First-principles data

HSE06 hybrid DFT gives fluorine substituting for oxygen in amorphous indium gallium zinc oxide (In:Ga:Zn = 1:3:2) (O site, original bond lengths 1.89 Å (Ga) and 1.99, 1.99, 2.00 Å (Zn)) (remark: a learned potential made the glass; not checked against measurements; one site in one model) an energy of the oxygen vacancy filling reaction with half a molecule of F2 (defect charge 0 unfilled and +1 filled, Fermi level at the conduction band minimum, negative if favoured) of -4.41 eV and an energy of the oxygen vacancy filling reaction with half a molecule of F2 (defect charge +2 unfilled and +1 filled, Fermi level at the conduction band minimum, negative if favoured) of -3.96 eV.

scalar-relativistic PBE0 gives an isolated neutral Pd–Tl atom pair (lowest state found, head-on (180° c.m. scattering), c.m. energies) (remark: not checked against measurements) a r_min(E = 1000 eV) of 0.754 Å and a r_min(E = 3000 eV) of 0.554 Å.

RPBE//rev-vdW-DF2 predicts that the surface reaction AlH(CH3)2(a) → AlH(CH3)(a) + CH3(a) on Al-terminated θ-CuAl2(001) in the presence of preadsorbed Cu (21.9 atoms nm⁻²) (1.46 nm² of surface per periodic cell) (remark: this method puts whole depositions too far uphill; the surface itself rearranges; the layer rearranges into a lower form than its reference; it may split as it lands; a bond is so stretched that an adsorbate may be little more than its pieces; an adsorbed state may be short-lived; the layer has a lower arrangement that the search missed; the layer is metastable) has a reaction energy at infinite separation of the adsorbed species of 0.92 eV.

optB88-vdW on rev-vdW-DF2 geometries predicts that an ordered monolayer of the phosphonic acid C6H7O3P (R-PO(OH)2 → RPO3* + H2, R = phenyl) on bare Co(0001) substrate (remark: not checked against measurements; a small difference, which magnifies errors) has a differential reaction energy per molecule from 3.17 to 3.81 molecules/nm² (negative = favorable) of -2.4 eV and a differential reaction energy per molecule from 3.81 to 4.76 molecules/nm² (negative = favorable) of -3.4 eV.

detailed balance with unit sticking on r²SCAN+rVV10//rev-vdW-DF2 predicts that CH3CCH on the Hf/N-terminated (100) surface of HfN (remark: the same calculation in rev-vdW-DF2 missed its lab check on binding energies; the program warned about an electronic state) has a desorption rate constant at 200 °C, log10(k/s⁻¹) of -5.3, a desorption rate constant at 300 °C, log10(k/s⁻¹) of -1.5 and a desorption rate constant at 400 °C, log10(k/s⁻¹) of 1.2.

optB88-vdW//rev-vdW-DF2 gives an adlayer of AlF on Al/Ir-terminated IrAl(110) (1.02 nm² cell) (remark: not checked against measurements) an E_ads per adsorbate at 1.0 nm⁻² (average, negative = bound) of -3.09 eV, an E_ads per adsorbate at 3.9 nm⁻² (average, negative = bound) of -3.03 eV, an E_ads per adsorbate at 5.9 nm⁻² (average, negative = bound) of -3.01 eV, an E_ads per adsorbate at 7.8 nm⁻² (average, negative = bound) of -2.93 eV, an E_ads per adsorbate at 9.8 nm⁻² (average, negative = bound) of -2.80 eV and an E_ads per adsorbate at 10.8 nm⁻² (average, negative = bound) of -2.69 eV.

ωB97M-V//ωB97X-D3(BJ) gives gaseous GeH2(NH3) (name: amminedihydridogermanium) an E(cation//cation) − E(cation//neutral) of -0.61 eV.

r²SCAN+rVV10 predicts that HfCl4 adsorbed on a full inhibitor layer of trimethoxy(phenyl)silane (bound by SiPh(OMe)3 + H* → SiC8H11O2* + CH4O; 2.1 per nm²), less one molecule per cell, on amorphous SiO2 with 4.1 OH per 100 Å² of surface (cell footprint 1.45 nm²) (remark: one patch of a glass that a learned potential made; the reference layer relaxed to a lower form; the slab has a lower form) has a minimum interatomic distance between Hf of the adsorbed molecule and O of the substrate surface of 2.26 Å, a z(Hf, precursor) − z(top heavy atom, undisturbed layer) of -3.0 Å and a net Bader charge on the adsorbed molecule of -0.04 e.

transition-state theory with Eckart tunneling on PW6B95-D3(BJ)//ωB97X-D3(BJ) gives the gas-phase reaction MoF6 + SiH(NH2)3 → MoHF5 + SiF(NH2)3 (second reactant: a molecular model of a hydride on nitride; surface modeled: silicon nitride) (remark: not checked against measurements) a decadic logarithm of the reaction rate constant in cm³ per molecule per second at 100 °C in the high-pressure limit of -17.5, a decadic logarithm of the reaction rate constant in cm³ per molecule per second at 200 °C in the high-pressure limit of -17.0, a decadic logarithm of the reaction rate constant in cm³ per molecule per second at 300 °C in the high-pressure limit of -16.5 and a decadic logarithm of the reaction rate constant in cm³ per molecule per second at 400 °C in the high-pressure limit of -16.2.

DFT-LDA gives HfO2 with the monoclinic P21/c structure and 12.5% cationic substitution by Ti (ε_xx = ε_yy = -2% referred to the polar phase's (111) plane, this phase's own lowest-energy orientation, one SQS realization, Hf28Ti4O64) (remark: not checked against measurements; the monoclinic phase is strongly distorted) a minimum pseudocubic lattice parameter of 4.951 Å, an intermediate-length cell edge in the pseudocubic setting of 5.058 Å and a longest pseudocubic lattice constant of 5.267 Å.

ωB97M-V//ωB97X-D3(BJ) predicts that gaseous Pd(OH) (name: hydroxopalladium) (remark: not checked against measurements) has an ionization energy without geometry relaxation of 9.02 eV, an adiabatic IE of 8.95 eV, a vertical electron affinity of 1.12 eV, an electron affinity (adiabatic) of 1.18 eV and an anion VDE of 1.22 eV.

HSE06 on r²SCAN geometries gives a Ga atom (bonded to 4 O at 1.82 to 1.87 Å) in amorphous In-Ga oxide (In:Ga = 1:1) (defect-free, quenched sample 1) (remark: such values missed their lab check; a learned potential made the glass) a ⁷¹Ga quadrupole coupling C_Q (eQV_zz/h) of 18.7 MHz.

ωB97X-D3(BJ) predicts that InCl3 + HI → InCl2I + HCl (gas-phase protonolysis) has a r_In–I (new bond in product 1) of 2.58 Å, a Mayer bond index for the In-I bond formed in the first product of 1.14, an In Hirshfeld charge (first product) of 0.58 e, a distance between the newly bonded H and Cl atoms in the second product of 1.28 Å and a MBO of the newly formed H–Cl bond in product 2 of 0.99.

LAK on r²SCAN geometries gives a Ga atom (bonded to 4 O; 2.57 Å from the defect) at an O vacancy (charge +2; the missing O was bonded to 2 In and 2 Ga; nearest metals In at 2.2 Å, In at 2.5 Å, Ga at 2.5 Å, Ga at 2.6 Å and In at 3.0 Å) in amorphous 2:1:1 indium-gallium-zinc oxide (remark: such values missed their lab check; a learned potential made the glass; includes a lasting rearrangement of the glass) a ⁷¹Ga quadrupole coupling C_Q (eQV_zz/h) of 23.0 MHz.

r²SCAN+rVV10 gives the etch step (*Ge)GeBr3 → *GeBr + GeBr2(g) (GeBr2 leaving; once the site has reacted with 2 Br2) on Br/Ge(100)-(2×1) with Br-Ge-Ge-Br dimers (computational cell spanning 1.28 nm² in the surface plane) (remark: not checked against measurements; includes the strain of a crowded layer; may include the relief of strain in an etched pit; other bonds change too) a reaction energy (to the adsorbed products, before desorption) of -0.59 eV.

B2GP-PLYP-D3(BJ)//ωB97X-D3(BJ) predicts that the gas-phase dissociative electron attachment e⁻ + TeOCl → TeO⁻ + Cl (remark: not checked against measurements) has a 0 K thermochemical threshold energy of 0.87 eV.

rev-vdW-DF2 gives iPrOH adsorbed on bare NiSi(010), in the setting Pnma, whose b is the shortest axis (molecular adsorption, coverage 0.89 nm⁻²) (remark: not checked against measurements; the thin slab distorts; the surface is metastable, as it has a lower form) a ΔE_ads (negative means binding) of -1.06 eV.

r²SCAN+rVV10 predicts that one F adatom on bare c-TaN(100) (distorted) (remark: not checked against measurements; the program warned about an electronic state; the slab's magnetism may be an artefact; a soft, vacancy-free slab, unlike the real crystal) has an energy change on adsorbing an isolated atom on the surface (negative if bound) of -5.927 eV.

r²SCAN + a Boltzmann size-effect model predicts that Ni4YSi (Cmmm) (upper face (110), I along [001], single grain, diffuse surfaces (p = 0), lattice parameters with a less than b) (remark: not checked against measurements; its bulk resistivity comes from a calculation that missed its lab check) has a line resistivity at 295 K (5 nm CD, aspect ratio 1) of 34.5 μΩ-cm, a line resistivity at 295 K (10 nm CD, aspect ratio 1) of 24.6 μΩ-cm and a line resistivity at 295 K (20 nm CD, aspect ratio 1) of 19.6 μΩ-cm.

RPBE on r²SCAN+rVV10 geometries gives a shorted capacitor of tetragonal (P4mm) PbTiO3 (001) between SrO-ended SrVO3(001) electrodes (17 cation planes thick, ending in TiO2, cubic perovskite SrVO3 strained to fit the film, abrupt single-domain model) (remark: not checked against measurements; sensitive to spin; carriers spilled into the film in r2SCAN+rVV10, so barriers and fields reflect a pinned band edge, not the interface) an out-of-plane E-field in the film (negative if depolarizing) of -3.7 MV/cm.

RPBE on r²SCAN geometries predicts that the γ-line for a rigid shift of 1/3[-1-123] on the (11-22) plane of Ti (P63/mmc) (remark: not checked against measurements) has an unstable stacking fault energy γ_usf with in-plane relaxation also allowed of 793 mJ/m².

rev-vdW-DF2 gives H–H bond breaking (H2* → 2 H*) on Ru(0001) at an acac precoverage of 1.9 per nm² (1.59 nm² cell, acac: acetylacetonate) (remark: not checked against measurements; an adsorbed state may be short-lived) a reaction energy at infinite separation of the adsorbed species of -0.71 eV.

ωB97X-D3(BJ) predicts that gaseous YCl3(OMe2)⁻ (doublet, anion of: trichloro(dimethyl ether)yttrium) has a shortest centre–ligand Y–Cl bond distance of 2.516 Å, a maximum centre-to-ligand Y–Cl distance of 2.554 Å, an yttrium–oxygen distance of 2.502 Å, a smallest angle subtended at yttrium by two bonded chlorine atoms of 103 degrees, a largest ∠Cl–Y–Cl of 121 degrees and a smallest Cl–Y–O bond angle of 78 degrees.

RPBE predicts that a supported Ir_5 cluster on bare NiAl(110) (unreacted with the surface) (remark: the same calculation in r2SCAN+rVV10 missed its lab check; a larger cell may hold a lower, longer shape; rests on an intact structure that is metastable against reacting with the surface) has an energy of the heaped or upright form less the flat-lying form of 0.87 eV.

DFT (PBEsol) predicts that P42/nmc tetragonal HfO2, Sr on 3.12% of cation sites, compensating O vacancies on 1.56% of O sites (ε_xx = ε_yy = -3% referred to the polar phase's (111) plane, this phase's own lowest-energy orientation, one SQS realization, Hf31SrO63) (remark: the same calculation in r2SCAN+rVV10 missed its lab check; the tetragonal cell is distorted, and is tetragonal only on average) has a mean static dielectric constant at fixed strain of 23.2, a clamped out-of-plane static dielectric constant, with the fourfold axis tilted about 55° from the normal of 19.7, a smallest principal value of ε_r^S (static) of 18.4, a middle principal static relative permittivity at fixed strain of 21.5 and a largest principal static relative permittivity ε^S of 29.8.

r2SCAN meta-GGA gives zinc blende AlN with Y on 16.7% of the cation sites (stress-free, one quasi-random Al40Y8N48 cell) (remark: not checked against measurements) a relative energy with respect to the wurtzite phase of -13.2 meV per formula unit.

B2GP-PLYP-D3(BJ)//ωB97X-D3(BJ) predicts that the reaction Ge(NH2)4(g) + e⁻ → Ge(NH2)3⁺(g) + NH2⁻(g) + e⁻ (remark: not checked against measurements) has a 0 K thermochemical threshold energy of 9.13 eV.

r²SCAN+rVV10 gives ZrO2:Ba (Pca2₁, 3.12% cation-site substitution, 1.56% of O sites vacant for charge balance) (film orientation (111), -2% biaxial strain, single quasi-random Zr31BaO63 supercell, lowest unconstrained path located for switching 32 formula units) a transition-state cell volume normalized per cation site of 33.65 Å^3 and a computed bandgap energy (at the transition state) of 4.20 eV.

RPBE on r²SCAN+rVV10 geometries predicts that one Cu atom on free-standing monolayer h-BN with a divacancy (remark: the same calculation in r2SCAN+rVV10 missed its lab check) has a binding energy at the most stable site, relative to the free atom (positive = bound) of 5.35 eV and a relative energy of the deepest site (zero: adatom on pristine sheet) of -5.47 eV.

HSE06 on r²SCAN geometries gives the recoil ejection of Si(NH2) from the surface of Si(100)-(2×1), with one NH2 and one H on each dimer, and every NH2 on the same side of the row (kick along the outward normal to the group Si(NH2) as a whole, which has 3 Si-Si bonds to the surface and whose Si lies 2.25 Å below the highest atom, 1.18 nm² cell at 0 K) (remark: the same calculation in r2SCAN missed its lab check on differences between elements' cohesive energies) a single-point removal energy of neutral Si(NH2) with no geometry optimization of 6.28 eV.

optB88-vdW//r²SCAN+rVV10 gives the reaction Ru(tmm)(CO)3 → C7H5O3Ru* + H* (by C-H scission; Ru(tmm)(CO)3 = tricarbonyl(trimethylenemethane)ruthenium) at a full inhibitor layer of butanal (bound by butanal → C4H7O* + ½ H2; 5.9 per nm²), less one molecule per cell, on bare Mo(110) (1.54 nm² cell) (remark: not checked against measurements; the inhibitors move aside, over an unknown barrier) an adsorbed-product state energy with respect to the isolated reactants of -0.28 eV.

transition-state theory with Eckart tunneling on r²SCAN-D4//ωB97X-D3(BJ) predicts that gas-phase ligand exchange between TiBr4 and SiH2Cl2 to form TiHBr3 and SiHBrCl2 (remark: not checked against measurements; part of the path wasn't followed, so the barrier may be higher) has a decadic logarithm of the reaction rate constant in cm³ per molecule per second at 100 °C in the high-pressure limit of -29.6, a decadic logarithm of the reaction rate constant in cm³ per molecule per second at 200 °C in the high-pressure limit of -26.5, a decadic logarithm of the reaction rate constant in cm³ per molecule per second at 300 °C in the high-pressure limit of -24.4 and a decadic logarithm of the reaction rate constant in cm³ per molecule per second at 400 °C in the high-pressure limit of -22.9.